Compound & Space group & Case & Method & Remark & Result \\
\hline
Ru & P6$_3$/mmc & interstitial-interstitial B–N complex, 96-site supercell, 2.49 Å apart, sharing 3 host neighbours, B beside 6 Ru, N beside 6 Ru & RPBE on rescaled r2SCAN geometries & not checked against measurements; may not be converged with the cell's size & binding energy of the complex (positive if association is favoured) -0.281 eV \\
Mo & Im$\bar{3}$m & Al_Mo + H_i defect complex, 108-site supercell & DFT (r2SCAN) & not checked against measurements & E$_b$ of the most stable configuration found (E$_b$ > 0 for attraction) 0.103 eV \\
Ir & Fm$\bar{3}$m & interstitial carbon paired with off-centre substitutional fluorine on the iridium site, 108-site supercell, 1.33 Å apart, sharing 3 host neighbours, C beside 3 Ir, F beside 12 Ir & PBEsol on rescaled r2SCAN geometries & not checked against measurements; may include binding to the vacancy beside F; the interaction reaches far, so further shells and periodic images may matter & binding energy of the complex (positive if association is favoured) 1.163 eV \\
Cu & Fm$\bar{3}$m & pair of substitutional Rh and F atoms on the Cu sublattice, 108-site supercell, 2.97 Å apart, on lattice sites 2.53 Å apart, sharing no host neighbours & DFT (r2SCAN) & this method missed its lab check on indium's pairs in Cu and Ag & binding energy of the complex (positive if association is favoured) -0.105 eV \\
NiSi (nickel silicide) & Pnma & defect complex of As_Si with off-centre N_Ni, MnP type structure, 96-site supercell, 4.15 Å apart, on lattice sites 3.48 Å apart, sharing no host neighbours, N beside 3 Si and 1 Ni & DFT (r2SCAN) & not checked against measurements; may include binding to the vacancy beside N; the interaction reaches far, so further shells and periodic images may matter & binding energy of the complex (positive if association is favoured) -0.091 eV \\